- AgCuCl₂ (space group P3m1): GGA-PBEsol (remark: doubtful: the gap is so narrow that the bands may be crossed or inverted) calculated band gap 0.13 eV
- As₂Te₃ (space group C2/m), free-standing 2D crystal, layer number N = 1: LDA electron affinity 4.35 eV
- CuAl2 (space group Cmmm), (010) surface, 5.8 Å film: EAM (force field) E_surf 1.30 J/m²
- La₂ScAlO₆ (space group R-3), (11-20) face, 11.2 Å thick film: GGA-PBE electron affinity 2.07 eV
- In2MnFeO6 (space group P-6m2): HSE (remark: not the ground state) maximum atom-resolved spin moment 3.962 μB
- InGa₂Al₃P₆ (space group Cm), Zn_Ga (site 2 of 2), substitution level 1/6: SevenNet-l3i5+D3(BJ) (machine-learned potential) substitutional energy 0.60 eV
- wurtzite AlP, (11-20) face, 7.8 Å thick film: r²SCAN ionization potential (IP) 6.14 eV
- ordered In₀.₅Ga₀.₅S (space group P-6m2), neutral In_Ga, 32-atom cell, chemical potentials of the pure elements: PET-OMat-S+D3(BJ) (machine-learned potential) formation energy E_f 0.22 eV
- MgZn₅O₆ (space group P31m): GGA-PBE lattice parameter a 5.693 Å, c-axis length 5.286 Å
- In₃GaAl₂N₆ (space group P3m1), C_N (next to 3 Al and 1 In), substitution level 1/18: PW91 (remark: doubtful: the moment doesn't fit the electron count, so bands are partly filled on this k-mesh) net spin magnetisation per cell 0.645 μB, maximum atom-resolved spin moment 0.058 μB
- ordered Zr₀.₅Ti₀.₅O₂ (space group P2₁), (001) face, 10.3 Å thick film: SevenNet-0 (machine-learned potential) E_surf 1.97 J/m²
- tetragonal rutile SnO₂, (001) face, 8.1 Å thick film: GGA-PBE E_surf 1.84 J/m²
- TiNiSi₂ (space group Pmn2₁), (100) face, 7.6 Å thick film: revPBE (remark: doubtful: it includes the strain energy of another functional's geometry) E_surf 1.19 J/m²
- Hf₄ZrTiN₆ (space group C2/m): PET-OMat-S (machine-learned potential) aggregate shear-wave velocity V_S 3.462 km s⁻¹, Debye characteristic temperature from elastic data 508.8 K
- VMoNi₄ (space group C2/m), (110) face, 4.9 Å thick film: r²SCAN WF 4.35 eV
- Sb2Te3 (space group Pnma), sheet, 2 layers: MACE-MPA-0+D3(BJ) (machine-learned potential) cleaving energy 0.54 J/m²